Calculated properties

Task: estimate the r2SCAN+rVV10 result for Au (100) on top of NbRuSb (100), coincidence cell 3.
Answer: minimum interfacial distance 2.62 Å and dipole-induced potential shift at the interface 1.31 eV

Q: What does r2SCAN+rVV10 give for TaN (10-11) (P-6m2) on top of LaN (100) (remark: this method failed a lab check: work of separation)?
A: The ideal work of separation is 3.51 J/m^2.